Calculated properties

Task: estimate the transition-state theory on PBEsol result for a single tungsten adatom at a close-packed step of Nb(110) (remark: the same calculation in r2SCAN+rVV10 missed its lab check on barriers; the adatom is metastable, as it's lower once it enters or rearranges the surface; the prefactor is assumed, and may be tenfold off; only a scale, as the barrier is under 3 kT).
Answer: k_ex,down per path (T = 100 °C) 7.1e+10 s⁻¹, k_ex,down per path (T = 250 °C) 1.7e+11 s⁻¹ and k_ex,down per path (T = 400 °C) 2.7e+11 s⁻¹

Task: estimate the transition-state theory on PBEsol with r2SCAN+rVV10's prefactor result for an isolated Ti atom adsorbed at the B-type ledge of Ir(111) (triangular microfacet geometry) (remark: the same calculation in r2SCAN+rVV10 missed its lab check on barriers; the prefactor is assumed, and may be tenfold off).
Answer: k_ex,down per path (T = 25 °C) 0.16 s⁻¹, k_ex,down per path (T = 100 °C) 77 s⁻¹, k_ex,down per path (T = 250 °C) 88000 s⁻¹ and k_ex,down per path (T = 400 °C) 4.4e+06 s⁻¹

Q: What does transition-state theory on r2SCAN+rVV10 with PBEsol's prefactor give for a single Al adatom at a B-type step on Al(111) with Co in every other edge site (remark: this method missed its lab check on barriers; the adatom is metastable, as it's lower once it enters or rearranges the surface; the slab's magnetism may be an artefact; the clean slab's structure differs between functionals; the added element's arrangement is assumed; the prefactor is assumed, and may be tenfold off; only a scale, as the barrier is under 3 kT)?
A: The k_ex,down per path (T = 250 °C) is 3.1e+11 s⁻¹ and the k_ex,down per path (T = 400 °C) is 5.8e+11 s⁻¹.

Task: estimate the transition-state theory on r2SCAN+rVV10 result for a single zinc adatom at a close-packed step of Cu(100) (remark: this method missed its lab check on barriers; the prefactor is assumed, and may be tenfold off).
Answer: k_ex,down per path (T = 25 °C) 420 s⁻¹, k_ex,down per path (T = 100 °C) 43000 s⁻¹, k_ex,down per path (T = 250 °C) 8.3e+06 s⁻¹ and k_ex,down per path (T = 400 °C) 1.5e+08 s⁻¹

Q: What does transition-state theory on r2SCAN+rVV10 with PBEsol's prefactor give for a single Cu adatom at a B step (with a triangular microfacet) of Zr(0001) (remark: this method missed its lab check on barriers; the slab's magnetism may be an artefact; the prefactor is assumed, and may be tenfold off)?
A: The k_ex,down per path (T = 25 °C) is 1.4e+07 s⁻¹, the k_ex,down per path (T = 100 °C) is 1.5e+08 s⁻¹, the k_ex,down per path (T = 250 °C) is 2.2e+09 s⁻¹ and the k_ex,down per path (T = 400 °C) is 9.7e+09 s⁻¹.

Task: estimate the transition-state theory on PBEsol result for a single Cu adatom at an A step (with a square microfacet) of Ti(0001) (remark: the same calculation in r2SCAN+rVV10 missed its lab check on barriers; the prefactor is assumed, and may be tenfold off).
Answer: k_ex,down per path (T = 25 °C) 2.3e+07 s⁻¹, k_ex,down per path (T = 100 °C) 2.3e+08 s⁻¹, k_ex,down per path (T = 250 °C) 3.2e+09 s⁻¹ and k_ex,down per path (T = 400 °C) 1.4e+10 s⁻¹

Q: What does transition-state theory on RPBE give for a single Mo adatom at an A step (with a square microfacet) of fcc Co(111) (remark: the same calculation in r2SCAN+rVV10 missed its lab check on barriers; the adatom is metastable, as it's lower once it enters or rearranges the surface; functionals disagree on its spin; the prefactor is assumed, and may be tenfold off)?
A: The k_ex,down per path (T = 25 °C) is 5e+09 s⁻¹, the k_ex,down per path (T = 100 °C) is 1.8e+10 s⁻¹ and the k_ex,down per path (T = 250 °C) is 8.1e+10 s⁻¹.

Q: What does transition-state theory on r2SCAN+rVV10 with PBEsol's prefactor give for a single zirconium adatom at a close-packed step of Ta(110) (remark: this method missed its lab check on barriers; the slab's magnetism may be an artefact; the prefactor is assumed, and may be tenfold off)?
A: The k_ex,down per path (T = 25 °C) is 570 s⁻¹, the k_ex,down per path (T = 100 °C) is 46000 s⁻¹, the k_ex,down per path (T = 250 °C) is 6.7e+06 s⁻¹ and the k_ex,down per path (T = 400 °C) is 1.1e+08 s⁻¹.